Calculated properties

r2SCAN+rVV10 run on atomic N adsorbed on hydroxylated monoclinic HfO2(-111), with 2.3 terminal OH and 2.3 bridging OH per nm², coverage 0.76 per nm² (remark: a bond of the surface opens) finished: d_min(N_ads-Hf_surf) = 2.20 Å, d_min(N_ads-O_surf) = 1.34 Å